Calculated properties

Rh(211) with adsorbed CH<sub>2</sub>CCCHCHCHC; rev-vdW-DF2; shortest C-Rh distance (adsorbate C, surface Rh) 1.98 Å; length of the longest C-C bond within the adsorbed species 1.45 Å
amorphous HfO<sub>2</sub> with 6.7 OH/nm², reaction O-H* + HfCp(NMe2)3 → O-Hf(C5H5)(NMe2)2* + HNMe2 (HfCp(NMe2)3 = (cyclopentadienyl)tris(dimethylamido)hafnium) at a full inhibitor layer of trimethoxy(propyl)silane (bound by Si(nPr)(OMe)3 + H* → SiC5H13O2* + CH4O; 2.5 per nm²), less one molecule per cell,, 1.19 nm² surface unit cell, gas-phase pressure of 10 Pa; transition-state theory on r²SCAN+rVV10 (remark: not checked against measurements; one patch of a glass that a learned potential made; with estimated vibrations); Arrhenius activation energy at 250 °C, relative to the adsorbed state 1.55 eV; log10 A (s⁻¹), reaction from the adsorbed state, 250 °C 10.0; common logarithm of the forward reaction rate coefficient (per second, from the adsorbed state) at 250 °C -4.9; log10 of the reverse rate constant in s⁻¹ at 250 °C 9.0; log10 of the reaction probability per surface collision at 250 °C -14.9